Calculated properties

Formula & Symmetry & Case & Functional & Remark & Result \\
\hline
reaction HfCp2Cl2(g) + SiH3CH3(g) → HfSi(s) + 15/7 CpH(g) + 2/7 CH4(g) + 2 HCl(g) & - & - & rev-vdW-DF2 & this method missed its lab check, putting depositions too far uphill & E$_{elec}$(products) − E$_{elec}$(reactants) 4.06 eV; ΔG at 200 °C with each gas at 1 bar 2.37 eV; ΔG at 300 °C with each gas at 1 bar 2.04 eV; ΔG at 400 °C with each gas at 1 bar 1.71 eV \\
rutile tin(IV) oxide & P4$_{2}$/mnm & Ga$_\text{Sn}$-Ta$_\text{Sn}$ complex, lowest-energy configuration for each charge state & DD-r2SCAN & the supercell may bias an open shell's anisotropy; not checked against measurements & minimum eigenvalue of the elastic dipole tensor P(q = +1), electron chemical potential at the VBM (positive for a defect that expands the host) -14.3 eV; middle principal elastic dipole moment at charge +1, Fermi level at VBM (sign convention: positive expands the crystal) -9.9 eV; highest principal component of the elastic dipole tensor, P$_{max}$ (charge state +1, Fermi level at the valence band maximum, positive for expansion of the host) 1.5 eV \\
AlH(Me-amd) adsorbed on Al-terminated Ni2Al3(10-11) & - & Me-amd: N,N'-dimethylacetamidinate & rev-vdW-DF2 & this method missed its lab check & formation energy (reference phases: Al(s), CH$_{4}$(g), NH$_{3}$(g), H$_{2}$(g)) 1.62 eV \\
dissociation RuF5* → RuF4* + F* on the mixed Ru/Si-terminated RuSi(110) surface (CsCl structure) precovered with 3.1 N(CH3)2 per nm² & - & 0.97 nm² cell & harmonic transition-state theory on RPBE//rev-vdW-DF2 & the saddle has no imaginary mode on a rigid slab; may be too fast, as any rise to the separated fragments isn't counted & log10 of the reactive sticking probability at 300 °C, assuming no blocking by the layer 0.0 \\
amorphous In-Ga-Zn oxide (In:Ga:Zn = 2:3:1) & - & Ga atom (bonded to 4 O; 3.20 Å from the defect) at interstitial H (charge -1; as a hydroxyl; nearest metals Zn at 2.3 Å, Ga at 2.5 Å, In at 2.7 Å, In at 3.0 Å and Ga at 3.1 Å) & r2SCAN & such values missed their lab check; a learned potential made the glass; it may ionize in a larger cell; metals trap two of the electrons, and in HSE06 such forms are almost never as stable as charge +1; includes a lasting rearrangement of the glass & ⁷¹Ga C_Q -8.9 MHz; asymmetry parameter of the nuclear quadrupole interaction 0.59 \\
gas-phase dissociation Ni(vtms)(CO)3 → Ni(vtms)(CO)2 + CO & - & vtms: vinyltrimethylsilane & PBE0-D3(BJ)//ωB97X-D3(BJ) & not checked against measurements & bond cleavage energy at 0 K 0.68 eV \\
luzonite Ga$_{3}$AlAs$_{4}$ & P$\bar{4}$3m & Pt$_\text{Ga}$ center, chemically ordered alloy & r2SCAN with HSE06 band edges & a charge may not be stable & max. stable charge state q 2 e \\
a shorted capacitor of polar (Pca21) Hf0.5Zr0.5O2 (001) between Ti-ended TiN(111) electrodes & - & 8 cation planes thick, ordered alloy, rock-salt TiN strained to fit the film, abrupt single-domain model, polarization counted from cubic fluorite, with 1/2 O added for each outermost cation at its top interface, polarized away from the top interface & PBEsol with a finer k-mesh on r2SCAN+rVV10 geometries & the same calculation in HSE06 missed its lab check; the film became distorted at an interface & electron Schottky barrier height with polarization pointing away from the interface 0.64 eV; electron SBH at the interface on the head side of the polarization vector 0.32 eV \\
Si–Si bond-breaking reaction between OH⁻ and Si(OH)$_{3}$-Si(SiH$_{3}$)$_{2}$GeH$_{3}$, a cluster model for SiGe, in water & - & with 3 extra explicit water molecules and 1 M etchant, via an associative route & PBE0-D3(BJ)/SMD//B3LYP-D4 & this method missed its lab check & Gibbs free energy barrier at 25 °C (largest rise from the reactants or any preceding minimum) 64.7 kJ mol⁻¹; log10(k$_{Eyring}$/s⁻¹) per bond at 25 °C with 1 mol/L etchant 1.4 \\
H-Ge(100) surface (2×1, 1 H on each dimer atom) & - & etch step (*Ge)Ge(OH)3 + H2O(g) → *GeH + Ge(OH)4(g) (H2O breaking the last Ge-Ge back bond; once the site has reacted with 2 H2O), simulation cell of 1.28 nm² & transition-state theory on rev-vdW-DF2//r2SCAN+rVV10 & r2SCAN+rVV10 missed its lab check on barriers & log10 of the reaction rate per free site in s⁻¹ from the gas phase at 1 Torr and 25 °C -17.9; log10 of the reaction rate per free site in s⁻¹ from the gas phase at 1 Torr and 250 °C -9.4; log10 of the reaction rate per free site in s⁻¹ from the gas phase at 1 Torr and 600 °C -4.8; log base 10 of the per-second reaction rate constant of the adsorbed species at 25 °C -14.4; log base 10 of the per-second reaction rate constant of the adsorbed species at 250 °C -3.2; log base 10 of the per-second reaction rate constant of the adsorbed species at 600 °C 2.7 \\
bare Cu(111) & - & O atom (bonded to S) of intact adsorbed MeSO3H, coverage 1.14 per nm² & r2SCAN ΔSCF on r2SCAN+rVV10 geometries & not checked against measurements & core-level O 1s binding-energy shift (relative to O bonded to S in gaseous MeSO3H, 1.43 Å from its heavy neighbour, after adding the adsorbate-free surface's work function) -1.36 eV; initial-state part of the O 1s shift (relative to O bonded to S in gaseous MeSO3H, 1.43 Å from its heavy neighbour, after adding the adsorbate-free surface's work function) 0.49 eV; final-state (screening) part of the O 1s shift (relative to O bonded to S in gaseous MeSO3H, 1.43 Å from its heavy neighbour, after adding the adsorbate-free surface's work function) -1.85 eV \\
Ca and Nb co-doped wurtzite GaN (33.3% and 16.7% of cation sites, respectively) & - & zero stress, single Ga$_{24}$Ca$_{16}$Nb$_{8}$N$_{48}$ SQS, homogeneous polarization switching via the nonpolar h-BN-like phase & r2SCAN+rVV10 & - & average anion displacement relative to the cations 1.181 angstrom; path-averaged effective charge of an anion -3.15 e \\
hydroxylated ($\bar{1}$11) surface of monoclinic ZrO$_{2}$ with 4.5 bridging OH groups per nm² & - & surface O atom (bonded to 3 Zr, and to Hf of the adsorbate; 1.0 Å below the adsorbate-free surface's top heavy atom; one of 2 alike) beside the adsorbed product of the step O-H* + O-Hf(NEtMe)3* → (O)2Hf(NEtMe)2* + HNEtMe (earlier: Hf(NEtMe)4 binds at O-H and loses NEtMe as HNEtMe), 0.75 nm⁻² coverage & r2SCAN ΔSCF on r2SCAN+rVV10 geometries & its lab check passed, but had no case like this; the product may have lower forms & O 1s binding energy (referenced to the vacuum level of the adsorbate-free surface, calibrated to one measured line) 534.26 eV; O 1s binding energy shift relative to the substrate peak -0.40 eV; initial-state contribution to the O 1s core-level shift relative to the substrate peak -0.28 eV; final-state contribution to the O 1s core-level shift relative to the substrate peak -0.12 eV \\
outward diffusive transport of O at the mixed Co–Si termination of CoSi$_{2}$(110) & - & adsorbed oxygen at 9.9 atoms per nm² (8 per cell), only the most loosely bound atom below the surface, moving from its most favorable site between 2.15 and 4.3 Å deep to the most favorable one at most 2.15 Å deep & BEEF-vdW + harmonic transition-state theory on rescaled rev-vdW-DF2 geometries and vibrations & not checked against measurements & log₁₀[k(200 °C)/s⁻¹] 6.2; log₁₀[k(300 °C)/s⁻¹] 7.4; log₁₀[k(400 °C)/s⁻¹] 8.2 \\
RuTi & Pm-3m & interstitial N, most stable site, N next to 2 Ru and 4 Ti, N taken from NH3 with release of H2 & PBEsol on rescaled r2SCAN geometries & not checked against measurements & energy of solution ΔE$_{sol}$ (ZPE not included) 0.83 eV; energy of dissolution (r2SCAN ZPVE included) 0.43 eV \\
amorphous In-Zn oxide (In:Zn = 1:2) & - & In atom (with a share of the trapped electrons; neighbours O at 2.17, 2.20, 2.26 and 2.29 Å; nearest metal Zn at 2.76 Å; 2.33 Å from the defect) at an O vacancy holding one H (charge -1; as H on metal; the missing O was bonded to 2 In and 2 Zn; nearest metals Zn at 1.9 Å, In at 2.1 Å, In at 2.3 Å, Zn at 2.7 Å and Zn at 3.2 Å) & r2SCAN ΔSCF & not checked against measurements; a learned potential made the glass; it may ionize in a larger cell; metals trap two of the electrons, and in HSE06 such forms are almost never as stable as charge +1; without the cell's charged background, about 0.2 eV higher per unit of positive charge & ΔBE(In 3d) relative to the In mean in the defect-free film -0.58 eV \\
a free-standing (110) film of 8 cation layers cut from cubic (fluorite, Fm-3m) CeO2 & - & with 2 NH3 taken up on each face per 42 Å² cell & r2SCAN+rVV10 & not checked against measurements & average bond length d$_{avg}$ between surface NH$_{3}$ and its 1 coordinating cation 2.74 angstrom; mean Bader charge of surface μ_1-NH$_{3}$ 0.02 e; mean cation–O bond length for 3-coordinate O at the surface 2.32 angstrom; average Bader charge of 3-fold coordinated surface O -1.17 e \\
α-aluminium oxide & R$\bar{3}$c & Ir$_\text{Al}$ center, charge +3, spin 3/2, about C3 symmetry, nucleus: Al with 6 O at 1.78 to 2.12 Å, 2.92 Å from the atom with the most spin, mean of 3 alike & PBEsol on HSE06 geometries & the isotropic part lacks core polarization & ²⁷Al isotropic hyperfine coupling constant 3.49 MHz; ²⁷Al dipolar hyperfine coupling b (A$_{∥}$ = a$_{iso}$ + 2b) 0.93 MHz \\
H at an interstitial site in amorphous In-W-Zn oxide (In:W:Zn = 3:1:2 at. ratio) & - & mean over 3 sites with 2 In around the hydroxyl's O, Fermi level at the conduction band minimum, against ½H2 & HSE06 & a learned potential made the glass; not checked against measurements; single trapped electrons weren't searched, and may be lower in hybrids & energy required to form the defect in charge state +1 -0.26 eV \\
adsorbate-free InN(10$\bar{1}$0) & - & reaction GeH4(g) → GeH3* + H* (dissociative adsorption; GeH3 goes to the In atom and H to the N atom) at two bonded surface atoms (bare In and bare N), A = 1.61 nm² per surface cell & r2SCAN+rVV10 & - & zero-point vibrational contribution to ΔE$_{ads}$ in the pre-reaction state 0.02 eV; difference in zero-point energy between the product and the separated reactants (product minus reactants) 0.13 eV \\
bare InP(110) & - & band of the antisymmetric C-H stretch of CH3 bonded to N (the lower in wavenumber of 2 such; one mode per cell) at the reacting site after the step SiMe3(NMe2) → SiMe3* + NMe2*, in-plane cell area of 1.5 nm² & PBEsol & the product may have lower forms & harmonic vibrational frequency 2860 1/cm \\
oxygen vacancy with incorporated nitrogen near the interface of amorphous HfO$_{2}$ on amorphous SiO$_{2}$, model 2 & - & 1.0 angstroms inside the HfO$_{2}$ (amorphous) from interface 1 & HSE06 & one site in one model; this method missed its lab check & Fermi level above the amorphous HfO$_{2}$ VBM at which charge states +2 and 0 have equal formation energy 1.97 eV; Fermi level above the amorphous HfO$_{2}$ VBM at which charge states 0 and -1 have equal formation energy 2.01 eV \\
4H-carborundum & P6$_{3}$mc & Si$_\text{C}$-O$_\text{i}$ complex, at the k site of C, total magnetic moment 1 μ_B for q = +1 and 0 μ_B for q = 0 & HISS & one charge is never the lowest (negative U); such values missed their lab check & emission FWHM at 0 K for electron capture in charge state +1 0.49 eV; PL FWHM (0 K, hole capture, initial charge 0) 0.40 eV \\
reaction of [Sn(C$_{6}$H$_{4}$O$_{2}$)(OH)$_{2}$(H$_{2}$O)$_{2}$] with C$_{6}$H$_{6}$O$_{2}$ in water to give [Sn(C$_{6}$H$_{4}$O$_{2}$)$_{2}$(H$_{2}$O)$_{2}$] and 2 H$_{2}$O & - & ligand, in any protonation state: catecholate & ωB97M-V/SMD//B3LYP-D4 with 12 explicit outer waters & not checked against measurements, and ωB97M-V/SMD's mean absolute error on binding constants is 2.5 log units & log K at 25 °C 1.6; Δ$_{r}$G° at 25 °C -9.4 kJ mol⁻¹ \\
bare Rh(111) slab & - & C atom (in C2H6Al; bonded to 3 H and Al) of the adsorbed product of the step AlMe3 → AlMe2* + Me*, 1.01 nm⁻² coverage & r2SCAN on r2SCAN+rVV10 geometries & the product may have lower forms & ground-state QTAIM charge of C -0.72 e; final-state Bader charge of C, including the core-hole charge -1.35 e; increase in the adsorbate's Bader electron population with the core hole (an overestimate of the charge transfer) 0.60 \\
a shorted capacitor of polar (Pca21) ZrO2 (001) between Mo(110) electrodes & - & 8 cation planes thick, bcc Mo strained to fit the film, abrupt single-domain model, polarization counted from cubic fluorite, with 1/2 O removed and 1/2 F added for each outermost cation at its top interface, at the top electrode & r2SCAN+rVV10 & this method missed its lab check; includes any change in the interface's bonding & n-type SBH difference between polarization states (away from minus toward the electrode) -0.24 eV; effective screening length of the electrodes -0.019 angstrom \\
Ta$_{4}$N$_{5}$ & I4/m & diffusion of interstitial oxygen, parallel to [001], where diffusion is fastest, H$_{2}$O and H$_{2}$ partial pressures of 1 bar each, dilute-solution approximation, ignoring compound formation & PBEsol + harmonic transition-state theory on rescaled r2SCAN geometries and vibrations & not checked against measurements & common logarithm of the permeability coefficient in atoms per metre per second at 100 °C -52.4; common logarithm of the permeability coefficient in atoms per metre per second at 400 °C -20.0; common logarithm of the permeability coefficient in atoms per metre per second at 800 °C -4.9 \\
HfO2/SiO2 on Si(001) & - & Si dangling bond (backed by two Si and one O) with Sb in place of the Si (charge 0; 0.3 Å into the Si from the Si/SiO2 interface at the channel's upper face; nearest its centre are Sb at 0.0 Å, O at 2.0 Å and Si at 2.5 Å) in a stack & PBEsol on HSE06 geometries & atoms' shifts narrowly missed their lab check; one small model of the interface & initial-state O 1s binding energy shift due to the defect, for a single atom 2.0 Å from the defect centre -0.45 eV; initial-state Si 2p binding energy shift due to the defect, for a single atom 2.5 Å from the defect centre 0.18 eV; initial-state Si 2p binding energy shift due to the defect, for a single atom 2.6 Å from the defect centre 0.15 eV; initial-state O 1s binding energy shift due to the defect, for a single atom 3.0 Å from the defect centre 0.10 eV; initial-state O 1s binding energy shift due to the defect, for a single atom 3.2 Å from the defect centre 0.06 eV; initial-state Si 2p core-level shift (CLS) in binding energy due to the defect for a single atom at 3.5 Å from its centre (lower in value of 2 inequivalent sites there) -0.22 eV \\
low-cristobalite SiO$_{2}$(101) with 4.9 NH$_{2}$ per square nanometre & - & etch step (*O)3Si(NH2) + HF(g) → (*O)3SiF + NH3(g) (HF replacing NH2, with a neighbouring group of the surface as the proton's relay), simulation cell of 1.63 nm² & HSE06-D3(BJ)//r2SCAN+rVV10 with a CCSD(T) cluster correction & not checked against measurements; the surface is metastable, as it has a lower form & E$_{ads}$ = E(surface + reactant) − E(surface) − E(reactant) -0.55 eV; reaction energy from separated reactants to separated products -0.83 eV; energy of reaction from infinitely separated reactants to surface-bound products prior to desorption -1.10 eV; E$_{des}$ of the gaseous product 0.28 eV \\
clean NiAl(110) surface & - & ordered monolayer of the carboxylic acid C8H8O2 (R-COOH → RCOO* + ½ H2, R = benzyl), 2-molecule cell, 3.46 molecules/nm² & rev-vdW-DF2 & this kind of calculation missed its lab check & SAM thickness (uncoated surface's top atom to molecules' top atom, H atoms excluded) 6.6 angstrom \\
wurtzite GaN & P63mc & Mg on Ga's site next to Sn on Ga's site, in its lowest form at each charge & DD-r2SCAN & not checked against measurements & algebraically smallest eigenvalue of P$_{ij}$, the elastic dipole tensor, in the 0 charge state (positive if the crystal expands) 9.8 eV; intermediate eigenvalue of the elastic dipole tensor in charge state 0 (positive for lattice expansion) 12.6 eV; largest eigenvalue of the defect force-dipole tensor at charge 0 (positive when the defect expands the lattice) 12.6 eV \\
dipalladium silicide & P$\bar{6}$2m & Y$_\text{Pd}$ center, energetically preferred site among the inequivalent ones & r2SCAN & not checked against measurements & solution energy of Y relative to bulk Y and bulk Pd -0.56 eV \\